Calculated properties

r²SCAN+U+rVV10 run on CoInTeO5 [No. 143] finished: mass per unit volume = 6.38 g/cm3, formation energy ΔE_cp relative to the most competing phases = 101 meV atom⁻¹
r²SCAN+rVV10 run on Mg2(CH2O2N)(BO3) [No. 40], (010)-oriented surface finished: E_surf = 0.53 J/m²
DFT (r2SCAN) run on InRhTiO5 [Cc] finished: formation energy per atom = -2.02 eV atom⁻¹
DFT-PBEsol run on La2FeGe4 [No. 38] (remark: the magnetic order is undecided) finished: magnetic moment = 0.25 μB/atom
AFQMC on the volume (with the RPA's size correction) run on Th2TiWN6 [R3] finished: AFQMC equilibrium volume = 12.61 Å³ per atom, relative AFQMC correction to the equilibrium volume = -0.4 %
DFT (r2SCAN) run on Cu3TaO4 [P-62m] finished: mass per unit volume = 7.19 g/cm3, formation energy ΔE_cp relative to the most competing phases = 333 meV atom⁻¹, energy of cohesion = 5.18 eV atom⁻¹
DFT (r2SCAN) run on In2Zr3TiS8 [No. 166] finished: formation energy per atom = -1.47 eV atom⁻¹
DFT (r2SCAN) run on Be2SiO4 [I-42d] finished: mass per unit volume = 3.22 g/cm3, formation energy ΔE_cp relative to the most competing phases = 75 meV atom⁻¹, energy of cohesion = 6.31 eV atom⁻¹; vs measured: Be2SiO4 (phenakite, R-3): density = 2.98 g/cm³ (measured specific gravity)
hybrid DFT (HSE06) run on PrB2O4Cl [No. 2] (remark: 4f levels left out) finished: theoretical E_g^dir = 6.64 eV
r²SCAN+rVV10 run on MoCrRh6 [No. 187] finished: mass per unit volume = 11.64 g/cm3, formation energy ΔE_cp relative to the most competing phases = 13 meV atom⁻¹, energy of cohesion = 5.78 eV atom⁻¹, density of states at the Fermi energy = 0.84 per eV per atom
r²SCAN+rVV10 run on Cu2P2O7 [No. 11] finished: formation energy per atom = -1.81 eV atom⁻¹
r²SCANh run on PdTiO4 [No. 119] finished: theoretical E_g^dir = 0.95 eV, theoretical band gap in the presence of spin-orbit coupling = 0.72 eV, mass per unit volume = 5.19 g/cm3, formation energy ΔE_cp relative to the most competing phases = 152 meV atom⁻¹
DFT (r2SCAN) run on MoFe2Ru3 [No. 166] finished: energy lowering from the most stable collinear to a spiral spin structure = 0.0 meV per magnetic atom, magnitude of the spin-spiral wave vector q = 0 ° per nm, departure from collinearity between the closest mutually rotated neighbouring moments in the spiral = 0.00 deg
r²SCAN+U run on CoMn2O5 [No. 4] finished: maximum on-site magnetic moment = 2.65 μB, ferromagnetic stabilization energy relative to the lowest competing magnetic order = -37 meV per magnetic atom
r²SCAN+U run on CuHgO2 [No. 92] finished: formation energy ΔE_cp relative to the most competing phases = 53 meV atom⁻¹
r²SCAN+rVV10 run on Ga2Nb3S6 [No. 155] finished: formation energy per atom = -1.05 eV atom⁻¹
r²SCAN+U run on NiAs2O6 [No. 162] finished: mass per unit volume = 5.76 g/cm3
DFT-PBEsol run on Heusler Pd2TiSn finished: magnetic moment = 0.00 μB/atom
r²SCAN+rVV10 run on La4NiSb5 [Cmcm] finished: mean atomic volume = 31.5 Å³ per atom
DFT (r2SCAN) run on W3OsC4 [No. 187] finished: mass per unit volume = 15.97 g/cm3, formation energy ΔE_cp relative to the most competing phases = 161 meV atom⁻¹, energy of cohesion = 7.78 eV atom⁻¹, density of states at the Fermi energy = 0.24 per eV per atom
hybrid DFT (HSE06) run on Ba5Ti2Re2O13 [No. 63] (remark: the magnetic order is undecided) finished: maximum on-site magnetic moment = 1.38 μB, μ_0M_s = 0.00 T, ferromagnetic stabilization energy relative to the lowest competing magnetic order = -85 meV per magnetic atom
PBEsol+DMFT at 600 K with a fixed double counting, paramagnetic run on Fe3B5 [No. 11], double counting: fixed, bands: pbesol, kelvin: 600 finished: charge gap of the paramagnetic DMFT solution = 0.0 eV, DMFT mass renormalization = 2.27, DMFT electronic specific heat coefficient per formula unit = 49.2 mJ/(mol K²), DMFT long-time local moment along one axis in the paramagnetic state, maximum over sites = 1.03 μB, largest equal-time local moment along one axis in DMFT = 1.93 μB
G0W0 from HSE06 run on Cu3CdMnAsO6 [No. 5], start: HSE06 finished: HSE06+G0W0 band gap = 2.37 eV, G0W0/HSE06 lowest spin-allowed direct bandgap = 2.46 eV, exchange splitting of the conduction band minimum from G0W0 on top of HSE06 = 0.00 eV, energy separation between spin-up and spin-down valence band maxima from one-shot GW on HSE06 = 0.00 eV
DFT (r2SCAN) run on LaRhSb [Pnma] finished: magnetic moment = 0.00 μB/atom